First-principles data

orthorhombic PbPtO₂ (Imma) was studied in r2SCAN with the gap of HSE06, with independent particles, where its film's extinction coefficient k at 248 nm equals 1.85 and its film's refractive index n at 248 nm equals 2.54.
Within Meep, on r2SCAN+U with the gap of HSE06, hexagonal Ba₃HfTa₂Se₉ (P6₃/mmc) (gap: HSE06, wavelength: 248, period: 100, width: 30, height: 150) is found to have a wire-grid extinction ratio at 248 nm of 29.9 dB and a wire-grid transmittance at 248 nm of 46 %.
Within r2SCAN+rVV10, trigonal Ra₆PdTe₃ (P3̄m1) is found to have a magnetic moment of 0.00 μB per atom.
Si7As5 (P2/m) was studied in r2SCAN meta-GGA, where its shear modulus equals 21 GPa and its Young's modulus equals 51 GPa.
Within r2SCAN meta-GGA, the (1 0 0) orthorhombic SrBi₄Ta₂O₁₁Te surface (Pmc2₁) (remark: may be polar) is found to have a surface energy of 1.13 J/m².
Mg2Mn(CN2)3 (P-3m1) (temperature: 300) was studied in HSE06 hybrid DFT (remark: without scattering by spins), where its lattice thermal conductivity in its best direction at 300 K by the Boltzmann equation in HSE06 equals 11.09 W/(m K), its mean lattice thermal conductivity with one isotope of each element at 300 K by the Boltzmann equation in HSE06 equals 10.46 W/(m K), its lattice thermal conductivity along a at 300 K by the Boltzmann equation in HSE06 equals 11.09 W/(m K), its lattice thermal conductivity along b at 300 K by the Boltzmann equation in HSE06 equals 11.09 W/(m K) and its lattice thermal conductivity along c at 300 K by the Boltzmann equation in HSE06 equals 8.93 W/(m K).
monoclinic AgIn(SeO₄)₂ (C2/m) was studied in r2SCAN meta-GGA, where its formation energy equals -0.88 eV per atom.
Within r2SCAN meta-GGA, orthorhombic Li₃Be₃As₂P (Cmcm) is found to have a lattice thermal conductivity in its best direction at 300 K by the Boltzmann equation in r2SCAN of 3.79 W/(m K).